TaNbP₂ (Imm2, no. 44), -3% biaxial strain in the (010) plane by DFT (PBE) => energy relative to the unstrained structure 29.63 meV/atom, mean biaxial stress (tension positive) -10.04 GPa
WMoSe₄ (Pmmn, no. 59), +1% uniaxial strain along [010] by GFN1-xTB (tight binding) => energy relative to the unstrained structure 0.421 meV/atom, axial stress under uniaxial loading (tensile positive) 0.690 GPa
In2O3 (P3121), +1% biaxial strain in the (11-20) plane by MACE-MPA-0 (machine-learned potential) => energy relative to the unstrained structure 1.797 meV/atom, mean biaxial stress (tension positive) 2.225 GPa
palladium ditelluride (PdTe₂), freestanding sheet, -2% biaxial strain in its plane by MACE-MPA-0 (machine-learned potential) => energy relative to the unstrained structure 6.187 meV/atom, mean in-plane 2D stress (positive = tensile) -0.784 N/m